| Formula | System | Theory | Remark | Zirconium 3d5/2 ionisation energy referred to the adsorbate-free surface's vacuum level after calibration against a single measured line [eV] |
|---|---|---|---|---|
| bare (-111) surface of monoclinic ZrO2 | surface Zr atom (bonded to 6 O, and to F of the adsorbate; 0.8 Å below the adsorbate-free surface's top heavy atom; one of 2 alike) beside reacted hexafluorobutadiene (split into C4F4 (on O and Zr) and 2 × F (on Zr)), coverage 0.75 per nm² | r2SCAN ΔSCF on r2SCAN+rVV10 geometries | its lab check passed, but had no case like this; its calibration, in a metal, may not carry over; other products may be lower; less sure for a transition metal in a compound | 186.96 |